Task: estimate the DFT (r2SCAN) result for RhPd2Zn5 (space group I4/mmm).
Answer: g(EF) 0.23 per eV per atom

Task: estimate the r2SCAN+rVV10 result for Fr2Rb2CuO2 (space group C2/m).
Answer: g(EF) 0.20 per eV per atom